At the DFT-PBEsol level, TaRh (No. 123) shows a calculated density of 15.31 g/cm^3, an average nearest-neighbor distance of 2.770 Å, a lattice constant a of 2.840 Å, a cell length c of 3.816 Å and an average distance from the Ta site to its 12 nearest neighbors of 2.793 Å.
At the DFT-HSE06 level, SrLa2HfO6 (No. 148) shows a calculated density of 6.716 g/cm^3, an average nearest-neighbor distance of 2.179 Å, a lattice constant a of 6.115 Å, a cell length c of 14.66 Å and an average distance from the Hf site to its 6 nearest neighbors of 2.086 Å.